Calculated properties

ordered AuCu2Mg0.5Zn0.5 in C222 / r²SCAN / mean distance from Mg to its 12 nearest neighbours: 2.708 Å
Mg2RhIn intermetallic in Cmcm / r²SCAN / mean distance from Mg to its 12 nearest neighbours: 2.927 Å
LiMgLa2Au4Zn4 in C2/m / r²SCAN / mean distance from Mg to its 12 nearest neighbours: 2.943 Å / mean distance from Li to its 12 nearest neighbours: 2.930 Å